Computed values

Calculations on the reaction Al(iPr-amd)(CH3)* → Al(iPr-amd)* + CH3* on Al-terminated θ-CuAl2(001) (iPr-amd: N,N'-diisopropylacetamidinate) with harmonic transition-state theory on rev-vdW-DF2 (remark: this method missed its lab check on barriers) yield a log10 of the forward rate coefficient in s⁻¹ at 200 °C of 6.7, a log10 of the forward rate coefficient in s⁻¹ at 300 °C of 8.1, a log10 of the forward rate coefficient in s⁻¹ at 400 °C of 9.0 and a log10(k$_{rev}$/s⁻¹) at 300 °C, per site at unit coverages of 8.9.

With harmonic transition-state theory on r²SCAN+rVV10//rev-vdW-DF2, we obtain for H–N bond cleavage in adsorbed NH on Ru(0001), leaving H* and N* (remark: the same calculation in rev-vdW-DF2 missed its lab check on barriers) a log10 of the forward rate coefficient in s⁻¹ at 200 °C of 3.0, a log10 of the forward rate coefficient in s⁻¹ at 300 °C of 4.8, a log10 of the forward rate coefficient in s⁻¹ at 400 °C of 6.1 and a log10(k$_{rev}$/s⁻¹) at 300 °C, per site at unit coverages of 1.6.

Calculations on the reaction Mo(N(CH3)2)2* + H* → Mo(N(CH3)2)* + HN(CH3)2* on Mo(321) with harmonic transition-state theory on optB88-vdW//rev-vdW-DF2 (remark: the same calculation in rev-vdW-DF2 missed its lab check on barriers; the saddle is only one stage's, and another may be higher; DFT didn't follow the whole path) yield a 200 °C forward rate constant per site at unit coverages, log10(k/s⁻¹) of -4.3, a 300 °C forward rate constant per site at unit coverages, log10(k/s⁻¹) of -1.3, a 400 °C forward rate constant per site at unit coverages, log10(k/s⁻¹) of 0.9 and a log10(k$_{rev}$/s⁻¹) at 300 °C, per site at unit coverages of 6.4.

Calculations on the dissociation of adsorbed Ni(CH$_{2}$CHCH) into adsorbed Ni and adsorbed CH$_{2}$CHCH on the Si-terminated NiSi$_{2}$(111) surface with harmonic transition-state theory on RPBE//rev-vdW-DF2 (remark: the saddle is mainly another motion than the bond's breaking) yield a log10 of the forward rate coefficient in s⁻¹ at 200 °C of 5.2, a log10 of the forward rate coefficient in s⁻¹ at 300 °C of 6.6, a log10 of the forward rate coefficient in s⁻¹ at 400 °C of 7.6 and a log10(k$_{rev}$/s⁻¹) at 300 °C, per site at unit coverages of 1.7.

With harmonic transition-state theory on rev-vdW-DF2, we obtain for the reaction MoH2Cp2* + H* → MoH2(Cp)* + CpH* on Si-terminated hexagonal MoSi2(10-11) (remark: this method missed its lab check on barriers; DFT didn't follow the whole path) a 200 °C forward rate constant per site at unit coverages, log10(k/s⁻¹) of 0.0, a 300 °C forward rate constant per site at unit coverages, log10(k/s⁻¹) of 2.2, a 400 °C forward rate constant per site at unit coverages, log10(k/s⁻¹) of 3.8 and a log10(k$_{rev}$/s⁻¹) at 300 °C, per site at unit coverages of -12.8.

Calculations on CH$_{3}$CH(CH$_{3}$)NCHCH$_{3}$(ads) → CH$_{3}$CH(CH$_{3}$)NCCH$_{3}$(ads) + H(ads) on NiSi(111) with mixed Ni/Si termination with harmonic transition-state theory on RPBE//rev-vdW-DF2 yield a log10 of the forward rate coefficient in s⁻¹ at 200 °C of 9.4, a log10 of the forward rate coefficient in s⁻¹ at 300 °C of 10.1, a log10 of the forward rate coefficient in s⁻¹ at 400 °C of 10.6, a log10(k$_{rev}$/s⁻¹) at 300 °C, per site at unit coverages of 6.2 and a log10 of the reaction probability per incident gas molecule at 300 °C of -3.3.

With harmonic transition-state theory on rev-vdW-DF2, we obtain for the reaction HCN* → CH* + N* on Ir(111) precovered with 5.8 CH per nm² (1.03 nm² cell) (remark: this method missed its lab check on clean surfaces' barriers) a log10 of the forward rate coefficient in s⁻¹ at 200 °C of -0.8, a log10 of the forward rate coefficient in s⁻¹ at 300 °C of 1.5, a log10 of the forward rate coefficient in s⁻¹ at 400 °C of 3.2, a log10(k$_{rev}$/s⁻¹) at 300 °C, per site at unit coverages of -2.2 and a log₁₀ of the reaction probability per gas-surface collision at 300 °C, without blocking by the layer of -7.1.

Calculations on SiH$_{3}$SiH$_{2}$SiH$_{2}$(ads) → SiH$_{2}$SiH$_{2}$(ads) + SiH$_{3}$(ads) on Si-terminated t-WSi$_{2}$(112) with harmonic transition-state theory on rev-vdW-DF2 (remark: this method missed its lab check on barriers) yield a log10 of the forward rate coefficient in s⁻¹ at 200 °C of 5.2, a log10 of the forward rate coefficient in s⁻¹ at 300 °C of 6.5, a log10 of the forward rate coefficient in s⁻¹ at 400 °C of 7.4 and a log10(k$_{rev}$/s⁻¹) at 300 °C, per site at unit coverages of -1.8.

Calculations on the reaction Al(C2H5)3Cl* + TiCpCl2* → Ti(C2H5)CpCl2* + Al(C2H5)2Cl* on Al-terminated γ-TiAl(110) with harmonic transition-state theory on rev-vdW-DF2 (remark: this method missed its lab check on barriers; a lower path, on which other bonds change too, may exist; only an estimate, as no saddle converged; further bonds break past the saddle) yield a 200 °C forward rate constant per site at unit coverages, log10(k/s⁻¹) of -2.8, a 300 °C forward rate constant per site at unit coverages, log10(k/s⁻¹) of -0.2, a 400 °C forward rate constant per site at unit coverages, log10(k/s⁻¹) of 1.7 and a log10(k$_{rev}$/s⁻¹) at 300 °C, per site at unit coverages of 1.6.

Calculations on the reaction RhCp(CO)2* → Rh(CO)2* + (Cp)* on Si-terminated MnP-type RhSi(011) (axes b < a < c) with harmonic transition-state theory on optB88-vdW//rev-vdW-DF2 (remark: the same calculation in rev-vdW-DF2 missed its lab check on barriers; the saddle is mainly another motion than the bond's breaking) yield a log10 of the forward rate coefficient in s⁻¹ at 200 °C of 8.7, a log10 of the forward rate coefficient in s⁻¹ at 300 °C of 9.3, a log10 of the forward rate coefficient in s⁻¹ at 400 °C of 9.7, a log10(k$_{rev}$/s⁻¹) at 300 °C, per site at unit coverages of -0.2 and a log10 of the reaction probability per incident gas molecule at 300 °C of 0.0.

With harmonic transition-state theory on RPBE//rev-vdW-DF2, we obtain for splitting of RhH(CO)* into co-products RhH* and CO* on the (111) face of rhodium a log10 of the forward rate coefficient in s⁻¹ at 200 °C of 11.4, a log10 of the forward rate coefficient in s⁻¹ at 300 °C of 11.7, a log10 of the forward rate coefficient in s⁻¹ at 400 °C of 11.9 and a log10(k$_{rev}$/s⁻¹) at 300 °C, per site at unit coverages of 10.9.

Calculations on the reaction TiBr4* + SiI3* → TiBr3* + SiBrI3* on Si-terminated TiSi(210) (axes b < c < a) with harmonic transition-state theory on RPBE//rev-vdW-DF2 (remark: an adsorbate has partly split; close to its periodic image, so may depend on the cell's size; a lower path, on which other bonds change too, may exist; a much lower path may exist; no saddle was found on the path) yield a 200 °C forward rate constant per site at unit coverages, log10(k/s⁻¹) of -4.8, a 300 °C forward rate constant per site at unit coverages, log10(k/s⁻¹) of -1.6, a 400 °C forward rate constant per site at unit coverages, log10(k/s⁻¹) of 0.7 and a log10(k$_{rev}$/s⁻¹) at 300 °C, per site at unit coverages of -2.0.

With harmonic transition-state theory on r²SCAN+rVV10//rev-vdW-DF2, we obtain for the dissociation of adsorbed Si$_{3}$H$_{8}$ into adsorbed SiH$_{3}$SiH$_{2}$SiH$_{2}$ and H on Si/Ti-terminated C54 TiSi$_{2}$(131) (a < b < c setting) (remark: the same calculation in rev-vdW-DF2 missed its lab check on barriers; it probably has a faster way to split) a log10 of the forward rate coefficient in s⁻¹ at 200 °C of 11.2, a log10 of the forward rate coefficient in s⁻¹ at 300 °C of 11.7, a log10 of the forward rate coefficient in s⁻¹ at 400 °C of 12.0 and a log10 of the reaction probability per incident gas molecule at 300 °C of 0.0.

Calculations on splitting of W(CH$_{3}$)Br* into co-products WBr* and CH$_{3}$* on the (110) face of tungsten with harmonic transition-state theory on optB88-vdW//rev-vdW-DF2 (remark: the same calculation in rev-vdW-DF2 missed its lab check on barriers) yield a log10 of the forward rate coefficient in s⁻¹ at 200 °C of 3.6, a log10 of the forward rate coefficient in s⁻¹ at 300 °C of 5.3, a log10 of the forward rate coefficient in s⁻¹ at 400 °C of 6.4 and a log10(k$_{rev}$/s⁻¹) at 300 °C, per site at unit coverages of 6.9.

With harmonic transition-state theory on RPBE//rev-vdW-DF2, we obtain for the reaction MoH(Cp)* → Mo(Cp)* + H* on Mo/N-terminated β-Mo2N(001) a log10 of the forward rate coefficient in s⁻¹ at 200 °C of 10.2, a log10 of the forward rate coefficient in s⁻¹ at 300 °C of 10.8, a log10 of the forward rate coefficient in s⁻¹ at 400 °C of 11.3 and a log10(k$_{rev}$/s⁻¹) at 300 °C, per site at unit coverages of 10.6.

With harmonic transition-state theory on r²SCAN+rVV10//rev-vdW-DF2, we obtain for conversion of the ring species cyclo[C(CHCH)CHCHCHCH]* to cyclo[C(CHC)CHCHCHCH]* with release of H* onto Ni(111) (remark: the same calculation in rev-vdW-DF2 missed its lab check on barriers) a log10 of the forward rate coefficient in s⁻¹ at 200 °C of 7.6, a log10 of the forward rate coefficient in s⁻¹ at 300 °C of 8.6, a log10 of the forward rate coefficient in s⁻¹ at 400 °C of 9.3 and a log10(k$_{rev}$/s⁻¹) at 300 °C, per site at unit coverages of 8.4.

With harmonic transition-state theory on r²SCAN+rVV10//rev-vdW-DF2, we obtain for the reaction CH2C(O)CHCC* → CCCHCO* + CH2* on Si-terminated CoSi2(111) (remark: the same calculation in rev-vdW-DF2 missed its lab check on barriers) a log10 of the forward rate coefficient in s⁻¹ at 200 °C of -0.3, a log10 of the forward rate coefficient in s⁻¹ at 300 °C of 2.1, a log10 of the forward rate coefficient in s⁻¹ at 400 °C of 3.8 and a log10(k$_{rev}$/s⁻¹) at 300 °C, per site at unit coverages of 7.7.

Calculations on the reaction CCCCC* → CCC* + C2* on Co/Si-terminated CoSi(100) with harmonic transition-state theory on RPBE//rev-vdW-DF2 yield a log10 of the forward rate coefficient in s⁻¹ at 200 °C of 1.6, a log10 of the forward rate coefficient in s⁻¹ at 300 °C of 3.6, a log10 of the forward rate coefficient in s⁻¹ at 400 °C of 5.0 and a log10(k$_{rev}$/s⁻¹) at 300 °C, per site at unit coverages of 3.4.

Calculations on the reaction Al(N(CH3)2)2* → Al(N(CH3)2)* + N(CH3)2* on Al-terminated RuAl(100) with harmonic transition-state theory on rev-vdW-DF2 (remark: this method missed its lab check on barriers) yield a log10 of the forward rate coefficient in s⁻¹ at 200 °C of 3.6, a log10 of the forward rate coefficient in s⁻¹ at 300 °C of 5.3, a log10 of the forward rate coefficient in s⁻¹ at 400 °C of 6.5 and a log10(k$_{rev}$/s⁻¹) at 300 °C, per site at unit coverages of 9.1.

With harmonic transition-state theory on optB88-vdW//rev-vdW-DF2, we obtain for Ta(NH)F$_{3}$(ads) → TaF$_{3}$(ads) + NH(ads) on ε-TaN(10-11) (N termination) (remark: the same calculation in rev-vdW-DF2 missed its lab check on barriers; the saddle has no imaginary mode on a rigid slab) a log10 of the forward rate coefficient in s⁻¹ at 200 °C of 5.7, a log10 of the forward rate coefficient in s⁻¹ at 300 °C of 7.0, a log10 of the forward rate coefficient in s⁻¹ at 400 °C of 7.8 and a log10(k$_{rev}$/s⁻¹) at 300 °C, per site at unit coverages of 8.1.

Calculations on the dissociation of adsorbed Al(N(CH$_{3}$)$_{2}$)(acac) into adsorbed Al(N(CH$_{3}$)$_{2}$) and adsorbed acac on the Al/Co-terminated CoAl(110) surface (acac: acetylacetonate) with harmonic transition-state theory on r²SCAN+rVV10//rev-vdW-DF2 (remark: the same calculation in rev-vdW-DF2 missed its lab check on barriers; DFT didn't follow the whole path; the slab's lower magnetic state isn't used) yield a log10 of the forward rate coefficient in s⁻¹ at 200 °C of 3.5, a log10 of the forward rate coefficient in s⁻¹ at 300 °C of 5.0, a log10 of the forward rate coefficient in s⁻¹ at 400 °C of 6.1 and a log10(k$_{rev}$/s⁻¹) at 300 °C, per site at unit coverages of 8.5.

With harmonic transition-state theory on r²SCAN+rVV10//rev-vdW-DF2, we obtain for Nb(CO)$_{2}$* → Nb(CO)* + CO* on Si-terminated NbSi$_{2}$(10-12) (remark: the same calculation in rev-vdW-DF2 missed its lab check on barriers; the barrier may be too low, as DFT didn't follow the whole path) a log10 of the forward rate coefficient in s⁻¹ at 200 °C of 5.7, a log10 of the forward rate coefficient in s⁻¹ at 300 °C of 6.8 and a log10 of the forward rate coefficient in s⁻¹ at 400 °C of 7.6.

With harmonic transition-state theory on optB88-vdW//rev-vdW-DF2, we obtain for the reaction SiH$_{3}$SiH$_{2}$* → SiH$_{3}$* + SiH$_{2}$* on Ru/Si-terminated CsCl-type RuSi(110) (remark: the same calculation in rev-vdW-DF2 missed its lab check on barriers; a bond is so stretched that an adsorbate may be little more than its pieces) a log10 of the forward rate coefficient in s⁻¹ at 200 °C of 4.8, a log10 of the forward rate coefficient in s⁻¹ at 300 °C of 6.3 and a log10 of the forward rate coefficient in s⁻¹ at 400 °C of 7.4.

Calculations on the dissociation step cyclo[CH(SiI$_{3}$)CHCHCHCH]_ads → Cp_ads + SiI$_{3}$_ads on a δ-Ni$_{2}$Si(100) slab terminated by Ni (bulk cell axes b < a < c) with harmonic transition-state theory on RPBE//rev-vdW-DF2 yield a log10 of the forward rate coefficient in s⁻¹ at 200 °C of 8.2, a log10 of the forward rate coefficient in s⁻¹ at 300 °C of 9.2, a log10 of the forward rate coefficient in s⁻¹ at 400 °C of 9.9, a log10(k$_{rev}$/s⁻¹) at 300 °C, per site at unit coverages of -4.9 and a log10 of the reaction probability per incident gas molecule at 300 °C of -5.5.